Calculated properties

## PbCdTe2 in R3m
MACE-MPA-0+D3(BJ) (machine-learned potential) results
remark: doubtful: it relaxed to a cell whose proportions differ from the given one's by over 8%
volume per atom: 36.8 Å³/atom

## HfZrGe₂O₈ in I4̄m2, no. 119, indium incorporated on the germanium sublattice (InGe) (site 1 of 2), sublattice concentration 1/6
LDA results
remark: doubtful
total spin magnetic moment of the cell: 0.222 μB
maximum local spin moment: 0.032 μB